DFT results

A sheet of BiSbSe2Te (R3m) (2 layers) was studied in r2SCAN+D3(BJ), where its cleavage energy E_cl equals 0.33 J m-2.
Within rev-vdW-DF2, a neutral I vacancy (V_I) (site 1 of 2) in beta-BiI (24 atoms/cell) (remark: doubtful) is found to have a net spin magnetic moment per cell of 0.497 μB and a largest on-site spin moment of 0.072 μB.
Ag1 Pd1 Sr2 (No. 11) was studied in DFT-PBEsol, where its Debye temperature derived from elastic moduli equals 198.6 K.
Within mTASK, Pt3 S5 Se1 (No. 8) is found to have a theoretical bandgap of 1.17 eV.
Within LDA (VWN), Ti3Al (P63/mmc) is found to have a theoretical bandgap of 0.00 eV. Measurements on it find a band gap of 0 eV (metallic, no gap).
Hf2 Sn1 (No. 63) was studied in TM, where its theoretical bandgap equals 0.00 eV.
The (10-10) surface of C14 HfFe2 (P63/mmc) (4.2 Å film) was studied in r2SCAN+rVV10, where its theoretical bandgap equals 0.00 eV.
Within DFT-PBEsol, a (010) film of Ag1 Ca6 Pd5 (~15 Å thick ({110} of the parent cubic lattice), outermost Ca replaced by Sr) is found to have an electronic density of states near the Fermi level (within about 0.2 eV) of 0.326 states/eV per atom.
Within DFT (r2SCAN), a neutral W vacancy (V_W) in Si1 W2 (No. 140) (24 atoms/cell) is found to have an average outward displacement of the defect's nearest neighbors of -0.028 Å and a greatest distance moved by any host atom of 0.186 Å.
Within PBEsol+D3, La replacing Ba (La_Ba) in Ba2 Ca1 S3 (No. 164) (dopant: La, 25%) (remark: doubtful) is found to have a net spin magnetic moment per cell of 0.222 μB and a largest on-site spin moment of 0.101 μB.
P substituting for N (site 1 of 4) in Sc7AlN8 (Pmmm) (1 in 16) was studied in DFT (r2SCAN), where its lattice parameter along the a axis equals 3.191 Å, its unit-cell edge length b equals 6.348 Å, its c equals 9.084 Å, its doped-site bond distance d_avg, averaged over the 6 nearest neighbours equals 2.412 Å and its per-atom volume change ΔV/V_0 equals 4.285 %.
Within hybrid DFT (HSE06), a Br3 Cl1 Cs2 Hg1(100) slab (No. 71) (10.9 Å slab) is found to have a theoretical minimum direct band gap of 3.106 eV.
a Te1 Zr3(110) slab (No. 123) (10.5 Å slab) was studied in SCAN+rVV10 (remark: doubtful: it includes the strain energy of another functional's geometry), where its surface energy σ equals 1.51 J m-2.
an ordered InP₀.₄Sb₀.₆(010) slab (No. 71) (8.7 Å slab) was studied in hybrid DFT (HSE06) (remark: doubtful: it includes the strain energy of another functional's geometry), where its surface energy σ equals 0.36 J m-2.
a C1 N3 Nb2 Ti2(110) slab (No. 123) (10.8 Å slab) was studied in SOGGA, where its electronic density of states near the Fermi level (within about 0.2 eV) equals 0.410 states/eV per atom.
The (100) surface of Cs2RbMnO4 (Imm2) (9.4 Å film) was studied in hybrid DFT (HSE06), where its net spin moment equals 0.25 μ_B/atom.
Within hybrid DFT (HSE06), a sheet of CuC₃NH₄I is found to have a theoretical largest spacing between adjacent energy levels near the Fermi level of 2.014 eV and a theoretical E_gap (HOMO-LUMO) of 2.014 eV.
Within MACE-MPA-0 (machine-learned potential), Ca6Pt5Au (Immm) is found to have a B_0 of 71 GPa.
Mg3In2Ge3N8 (P-4) was studied in hybrid DFT (HSE06), where its lattice parameter along the a axis equals 4.725 Å and its c equals 9.042 Å.
Within DFT (r2SCAN), ordered Mg₀.₂₅Cd₀.₇₅S (No. 215) is found to have a shear modulus (VRH average) of 17.93 GPa, a polycrystalline Young's modulus (Hill) of 48.93 GPa, a ΔH_mix relative to CdS (F4̄3m) and MgS (F4̄3m) of 0.681 meV atom⁻¹, a Poisson's ratio (Voigt–Reuss–Hill average) of 0.364, a v_L (polycrystal) of 4.518 km/s and a polycrystalline shear wave velocity of 2.086 km/s.
Within DFT-PBEsol, a Hg1 S2 Sn1(112̄0) slab (No. 166) (7.3 Å slab) is found to have an electron affinity χ of 4.44 eV.
Within DFT (r2SCAN), a neutral Co vacancy (V_Co) in pentlandite-type FeCo₈S₈ (34 atoms/cell) is found to have an electronic density of states near the Fermi level (within about 0.4 eV) of 0.463 states/eV per atom.
SrLaAsS (R3m) was studied in DFT (r2SCAN), where its theoretical largest spacing between adjacent energy levels near the Fermi level equals 1.042 eV and its theoretical E_gap (HOMO-LUMO) equals 1.042 eV.
a La2 Sc3(112̄0) slab (No. 166) (6.8 Å slab) was studied in HSEsol, where its electronic density of states near the Fermi level (within about 0.2 eV) equals 0.997 states/eV per atom.